We ran r2SCAN-D4//ωB97X-D3(BJ) (ωB97X-V for some structures) on the reactant complex of the gas-phase reaction Ru(C6H6) + Si(OH)3(Si(OH)3) → Ru(Si(OH)3)2(C6H6) (triplet; second reactant: a molecular model of an oxygen vacancy, which is an Si-Si bond; surface modeled: silica) (remark: not checked against measurements) and found that its enthalpy at 298 K relative to the separated reactants is -97.6 kJ/mol.